First-principles data

3C-SiC (space group F-43m) doped with 1.5×10²¹ cm⁻³ Tl occupying 3.12% of the Si sites, periodic array of neutral dopants, at the undoped r2SCAN lattice, no spin-orbit coupling by HSE06 on r2SCAN geometries (remark: not checked against measurements; its carriers are neither clearly free nor bound) → doping-induced conduction band edge shift (aligned at the host cores) 0.154 eV, spectral weight retained by the conduction band edge 94 %, Tl character of the CBM 3.1 %, difference in conduction band edge energy between spin channels (minority minus majority) 0.009 eV